Simulation summary

Compound & Space group & Case & Method & Remark & Result \\
\hline
InGaZnO$_{4}$ in a low-density amorphous state at 4.75 g/cm³ & - & O atom (bonded to 2 In and 2 Zn at 1.96 to 2.32 Å), melt-quench model no. 4, without defects & LAK on r2SCAN geometries & such values missed their lab check; a learned potential made the glass & C_Q(¹⁷O) -2.67 MHz \\
diamond cubic Si & Fd-3m & Bi on Si's site, net spin 0 μB at charge +1 and 1 μB at charge 0 & DD-r2SCAN & depends on the cell's size; such values missed their lab check & 0 K emission peak width (FWHM) for capture of a CBM electron by the +1 charge state 0.05 eV; PL band width W(0 K) for hole capture by the 0 state 0.06 eV \\
amorphous SiO$_{2}$ film surface with an areal OH density of 4.1/nm² & - & reaction O-H* + Ru(acac)3 → O-Ru(acac)2* + Hacac (Ru(acac)3 = tris(acetylacetonato)ruthenium) at a full inhibitor layer of acetic acid (bound by AcOH + OH* → C2H3O2* + H2O; 3.4 per nm²), less one molecule per cell,, cell footprint 1.45 nm² & optB88-vdW//r2SCAN+rVV10 & not checked against measurements; one patch of a glass that a learned potential made; the slab has a lower form; the top may be a constrained point on the way into the layer & energy of the transition state with respect to the separated reactants 0.10 eV \\
c-C(CHCH$_{3}$)CHCHCHCH/Ru(10$\bar{1}$1) & - & - & r2SCAN+rVV10//rev-vdW-DF2 & the same calculation in rev-vdW-DF2 missed its lab check on binding energies & free energy of adsorption with harmonic vibrational contributions at 200 °C and 10 Pa -3.07 eV; free energy of adsorption with harmonic vibrational contributions at 300 °C and 10 Pa -2.76 eV; free energy of adsorption with harmonic vibrational contributions at 400 °C and 10 Pa -2.46 eV \\